{"compound": "Al2Cu", "space_group": "#15", "method": "GGA-PBEsol", "calculated band gap [eV]": 0.00, "expt.": "Al2Cu (Al2Cu type, I4/mcm): band gap = 0 eV (a metal, no gap)"}
{"compound": "Sn3Ge2SiN8", "space_group": "#160", "system": "under an applied pressure of 3 GPa", "method": "LDA", "calculated band gap [eV]": 0.90}